r2SCAN gives TiSi2 (Fddd, No. 70) (C54 structure, axes b < a < c, in tension along [001], other stresses relaxed) (remark: this method missed its lab check; in r2SCAN an instability sets in before the peak) an ideal tensile strength (first maximum of the true stress) of 31.2 GPa and an ideal strength to Young's modulus ratio of 0.074.
PBEsol gives a periodically ordered alloy containing 1 C_N per 8 N lattice sites in AlN (P63mc, No. 186) (wurtzite structure, neutral Al8N7C cell of symmetry Cm, in tension along [0001], other stresses relaxed) (remark: not checked against measurements; the functionals may not fail in the same way; the cell distorts with no load, and only one orientation of that was followed; earlier instabilities weren't tested) an ideal tensile strength (first maximum of the true stress) of 38.9 GPa, a nominal tensile strain at the stress maximum of 15 % and a relative change in theoretical tensile strength σ_th vs. the pure host of -5.2 %.
RPBE predicts that a periodically ordered alloy containing 1 Se_Si per 16 Si lattice sites in Si (Fd-3m, No. 227) (neutral Si15Se cell of symmetry F-43m, in tension along [111], other stresses relaxed) (remark: not checked against measurements; the structure may change to another form before the highest stress; earlier instabilities weren't tested) has an ideal tensile strength (first maximum of the true stress) of 12.6 GPa, a nominal tensile strain at the stress maximum of 15.9 % and a relative change in theoretical tensile strength σ_th vs. the pure host of -31.2 %.
RPBE gives Ir (Fm-3m, No. 225) (under a constant hydrostatic pressure of 8 GPa, in tension along [100], other stresses relaxed, stress and strain counted from the hydrostatic state) (remark: not checked against measurements; in r2SCAN an instability sets in before the peak) an ideal tensile strength (first maximum of the true stress) of 51.1 GPa and a nominal tensile strain at the stress maximum of 27.5 %.
r2SCAN predicts that TiN (Fm-3m, No. 225) (in tension along [111], other stresses relaxed) (remark: this method missed its lab check; in r2SCAN an instability sets in before the peak) has an ideal tensile strength (first maximum of the true stress) of 112.3 GPa and an ideal strength to Young's modulus ratio of 0.245.
RPBE gives NiAl (Pm-3m, No. 221) (under a constant hydrostatic pressure of 8 GPa, in tension along [100], other stresses relaxed, stress and strain counted from the hydrostatic state) (remark: not checked against measurements; in r2SCAN an instability sets in before the peak) an ideal tensile strength (first maximum of the true stress) of 44.7 GPa and a nominal tensile strain at the stress maximum of 60 %.
PBEsol gives RuAl (Pm-3m, No. 221) (in tension along [211], other stresses relaxed) (remark: the same calculation in r2SCAN missed its lab check; in r2SCAN an instability sets in before the peak) an ideal tensile strength (first maximum of the true stress) of 26.5 GPa.
r2SCAN predicts that the Σ3 (111)[1-10] symmetric tilt grain boundary in bcc W (pulled along its normal at 0 K with the lateral lattice held, 30-site bicrystal 4.5 Å across at its narrowest with boundaries 14 Å apart, 450 eV cutoff) (remark: not checked against measurements; usually a few % past an instability) has a maximum normal stress in a first-principles tensile test of 46.6 GPa.
HSE06 on r²SCAN geometries predicts that InSb (F-43m) (in tension along [100], other stresses relaxed) (remark: the same calculation in r2SCAN missed its lab check) has an ideal strength in tension, estimated at the strain where the r2SCAN stress peaks of 10.9 GPa.
RPBE predicts that a perfect crystal of C11b WSi2 (pulled normal to (101) at 0 K with the lateral lattice held and no shear, in its smallest cell, which allows no slip) (remark: not checked against measurements) has a maximum normal stress in a first-principles tensile test of 39.6 GPa.
r2SCAN gives a periodically ordered alloy containing 1 Ti_Ge per 16 Ge lattice sites in Ge (Fd-3m, No. 227) (neutral Ge15Ti cell of symmetry F-43m, in tension along [111], other stresses relaxed) (remark: not checked against measurements; earlier instabilities weren't tested) an ideal tensile strength (first maximum of the true stress) of 12.9 GPa, a nominal tensile strain at the stress maximum of 18.6 % and a relative change in theoretical tensile strength σ_th vs. the pure host of -11.4 %.
PBEsol predicts that GaP (F-43m, No. 216) (in tension along [110], other stresses relaxed) (remark: the same calculation in r2SCAN missed its lab check) has an ideal tensile strength (first maximum of the true stress) of 15.5 GPa.
PBEsol gives a periodically ordered alloy containing 1 S_As per 8 As lattice sites in GaAs (F-43m, No. 216) (neutral Ga8As7S cell of symmetry F-43m, in tension along [111], other stresses relaxed) (remark: not checked against measurements; earlier instabilities weren't tested) an ideal tensile strength (first maximum of the true stress) of 9.50 GPa, a nominal tensile strain at the stress maximum of 12.5 % and a relative change in theoretical tensile strength σ_th vs. the pure host of -26.1 %.
PBEsol gives Al (Fm-3m, No. 225) (in tension along [210], other stresses relaxed) (remark: the same calculation in r2SCAN missed its lab check) an ideal tensile strength (first maximum of the true stress) of 5.54 GPa.
PBEsol predicts that AlAs (F-43m, No. 216) (in tension along [110], other stresses relaxed) (remark: the same calculation in r2SCAN missed its lab check) has an ideal tensile strength (first maximum of the true stress) of 12.3 GPa.
PBEsol predicts that GaN (P63mc, No. 186) (wurtzite structure, in tension along [0001], other stresses relaxed) (remark: the same calculation in r2SCAN missed its lab check) has an ideal tensile strength (first maximum of the true stress) of 33.6 GPa.
RPBE gives Ta (Im-3m, No. 229) (under a constant hydrostatic pressure of 8 GPa, in tension along [100], other stresses relaxed, stress and strain counted from the hydrostatic state) (remark: not checked against measurements) an ideal tensile strength (first maximum of the true stress) of 14.3 GPa and a nominal tensile strain at the stress maximum of 16.6 %.
HSE06 on r²SCAN geometries predicts that C (Fd-3m) (in tension along [211], other stresses relaxed) (remark: the same calculation in r2SCAN missed its lab check) has an ideal strength in tension, estimated at the strain where the r2SCAN stress peaks of 103.4 GPa.
HSE06 on r²SCAN geometries gives SiC (P63mc, No. 186) (4H polytype, in tension along [10-11], other stresses relaxed) (remark: the same calculation in r2SCAN missed its lab check) an ideal strength in tension, estimated at the strain where the r2SCAN stress peaks of 56.2 GPa.
RPBE gives ZnO (P63mc, No. 186) (wurtzite structure, in tension along [0001], other stresses relaxed) (remark: the same calculation in r2SCAN missed its lab check) an ideal tensile strength (first maximum of the true stress) of 17.3 GPa.
RPBE gives the Σ7 (321)[-111] symmetric tilt grain boundary in fcc Au (pulled along its normal at 0 K with the lateral lattice held, 44-site bicrystal 5.1 Å across at its narrowest with boundaries 12 Å apart, 450 eV cutoff) (remark: not checked against measurements; usually a few % past an instability) a maximum normal stress in a first-principles tensile test of 7.2 GPa.
PBEsol predicts that Cu (Fm-3m, No. 225) (in tension along [110], other stresses relaxed) (remark: the same calculation in r2SCAN missed its lab check) has an ideal tensile strength (first maximum of the true stress) of 5.66 GPa.
PBEsol predicts that SiO2 (P3121, No. 152) (α-quartz structure, in tension along [10-11], other stresses relaxed) (remark: the same calculation in r2SCAN missed its lab check; the indices depend on the axes' setting, which may be turned 180° about c from the usual one) has an ideal tensile strength (first maximum of the true stress) of 46.9 GPa.
RPBE predicts that the Σ5 (310)[001] symmetric tilt grain boundary in bcc Mo (pulled along its normal at 0 K with the lateral lattice held, 26-site bicrystal 3.2 Å across at its narrowest with boundaries 13 Å apart, 450 eV cutoff) (remark: not checked against measurements; usually a few % past an instability) has a maximum normal stress in a first-principles tensile test of 30.1 GPa.
PBEsol gives Al3Sc (Pm-3m) (L12 structure, in tension along [111], other stresses relaxed) (remark: the same calculation in r2SCAN missed its lab check) an ideal tensile strength (first maximum of the true stress) of 16.2 GPa.
PBEsol gives IrO2 (P42/mnm, No. 136) (rutile-type structure, in tension along [100], other stresses relaxed) (remark: the same calculation in r2SCAN missed its lab check) an ideal tensile strength (first maximum of the true stress) of 51.2 GPa.
PBEsol predicts that InAs (F-43m, No. 216) (in tension along [111], other stresses relaxed) (remark: the same calculation in r2SCAN missed its lab check) has an ideal tensile strength (first maximum of the true stress) of 10.3 GPa.
PBEsol gives the Σ5 (310)[001] symmetric tilt grain boundary in fcc Ag (pulled along its normal at 0 K with the lateral lattice held, 40-site bicrystal 4.1 Å across at its narrowest with boundaries 13 Å apart, 450 eV cutoff) (remark: not checked against measurements; usually a few % past an instability) a maximum normal stress in a first-principles tensile test of 11.1 GPa.
PBEsol gives a perfect crystal of hcp Ru (pulled normal to (10-12) at 0 K with the lateral lattice held and no shear, in its smallest cell, which allows no slip) (remark: not checked against measurements) a maximum normal stress in a first-principles tensile test of 42.8 GPa.
r2SCAN gives MoSi2 (I4/mmm, No. 139) (C11b structure, in tension along [111], other stresses relaxed) (remark: this method missed its lab check; in r2SCAN an instability sets in before the peak) an ideal tensile strength (first maximum of the true stress) of 40.0 GPa and an ideal strength to Young's modulus ratio of 0.080.
RPBE gives MoP (P-6m2, No. 187) (WC-type structure, in tension along [10-10], other stresses relaxed) (remark: the same calculation in r2SCAN missed its lab check) an ideal tensile strength (first maximum of the true stress) of 28.5 GPa.
PBEsol predicts that Ti (P63/mmc) (in tension along [2-1-10], other stresses relaxed) (remark: the same calculation in r2SCAN missed its lab check; in r2SCAN the structure is unstable, or nearly so, even before it's strained; sensitive to the electronic smearing; earlier instabilities weren't tested) has an ideal tensile strength (first maximum of the true stress) of 3.51 GPa.